Simulation summary

optPBE-vdW predicts that Ga2SeS [P63mc] has a harmonic average of the effective mass of holes over crystal directions of 0.364 m_e.
HSE06 hybrid DFT gives B$_4$SbAsP$_2$ [Pm] (2/2 SL) a harmonic average of the effective mass of holes over crystal directions of 0.323 m_e.
r²SCAN+D3(BJ) gives YLuH$_2$ClI$_3$ [P3m1] (1/1 SL) a harmonic average of the effective mass of holes over crystal directions of 1.345 m_e.
MS0 predicts that β-cristobalite SiO2 [I-42d] has a harmonic average of the effective mass of holes over crystal directions of 2.640 m_e.
DFT-LDA gives CdCN$_2$ [R$\bar{3}$m] (remark: doubtful) a harmonic average of the effective mass of holes over crystal directions of 0.779 m_e.
HSE03 gives ordered GaAs$_{0.5}$P$_{0.5}$ [Pmc2$_1$] (1/1 SL) a harmonic average of the effective mass of holes over crystal directions of 0.215 m_e.
TASK predicts that Ba$_2$MoWO$_8$ [P2/c] (2/2 SL) (remark: doubtful) has a harmonic average of the effective mass of holes over crystal directions of 3.481 m_e.
r2SCAN meta-GGA predicts that CsRbC$_2$N$_2$ [Pm] (1/1 SL) has a harmonic average of the effective mass of holes over crystal directions of 2.094 m_e and a median ħω of optical transitions of 11.04 eV.
HSE06 hybrid DFT gives CsKCAs$_2$ [Cm] (1/1 SL) (remark: doubtful) a harmonic average of the effective mass of holes over crystal directions of 1.160 m_e.
TM gives ordered ZnSe$_{0.5}$S$_{0.5}$ [P$\bar{4}$m2] (2/2 SL) a harmonic average of the effective mass of holes over crystal directions of 0.335 m_e.
TM gives Pb$_3$SnSe$_2$Te$_2$ [Cm] (remark: doubtful) a harmonic average of the effective mass of holes over crystal directions of 0.173 m_e.
DFT (PBEsol) gives HfTiGe$_2$O$_8$ [I$\bar{4}$] (1/1 SL) (remark: doubtful) a harmonic average of the effective mass of holes over crystal directions of 3.561 m_e.
HSE06 hybrid DFT predicts that BaSrGaNbO$_6$ [R$\bar{3}$m] (2/2 SL) (remark: doubtful) has a harmonic average of the effective mass of holes over crystal directions of 1.226 m_e.
DFT (PBEsol) predicts that CaPb$_2$Se$_3$ [Immm] (remark: doubtful) has a harmonic average of the effective mass of holes over crystal directions of 0.236 m_e.
HSE06 hybrid DFT gives Cs$_2$BiSbS$_4$ [P3m1] (3/3 SL) a harmonic average of the effective mass of holes over crystal directions of 1.674 m_e.
HLE16 gives CsAlAsH [P3m1] a harmonic average of the effective mass of holes over crystal directions of 1.674 m_e.
DFT (PBEsol) gives rhombohedral Cu$_{3}$K$_{2}$RbP$_{2}$ [R$\bar{3}$m] a harmonic average of the effective mass of holes over crystal directions of 0.742 m_e.
r2SCAN meta-GGA gives MgCdS2 [I-42d] a harmonic average of the effective mass of holes over crystal directions of 0.574 m_e.
r2SCAN meta-GGA predicts that KAu$_2$As [I$\bar{4}$2d] has a harmonic average of the effective mass of holes over crystal directions of 0.305 m_e.
rev-vdW-DF2 gives ZrSeHBr [R3m] a harmonic average of the effective mass of holes over crystal directions of 0.781 m_e.
DFT-LDA predicts that ordered Cd$_{0.5}$Hg$_{0.5}$S [R3m] (remark: doubtful: the gap is so narrow that the bands may be inverted) has a harmonic average of the effective mass of holes over crystal directions of 0.088 m_e.
DFT-LDA predicts that BaSrMg$_2$P$_2$H$_2$ [P3m1] (2/2 SL) has a harmonic average of the effective mass of holes over crystal directions of 0.543 m_e.
HSE06 hybrid DFT gives MgAlGaSe$_4$ [P2] (2/2 SL) (remark: doubtful) a harmonic average of the effective mass of holes over crystal directions of 0.967 m_e.
r2SCAN meta-GGA gives Rb$_2$ZrI$_6$ [Fm$\bar{3}$m] (remark: doubtful) a harmonic average of the effective mass of holes over crystal directions of 0.895 m_e.